Calculated properties

When gallium (Cmcm) is calculated with r2SCAN, the ΔHf is 0.08 eV/atom.

We ran r²SCAN+rVV10 on KNiP (P6_3/mmc) and found that its ΔHf is -0.35 eV/atom.

We ran r2SCAN on YFe4Si4 (P4/nmm) (no spin) and found that its ΔHf is -0.40 eV/atom.

We ran r2SCAN on Si7P3H13 (P1) and found that its ΔHf is -0.02 eV/atom.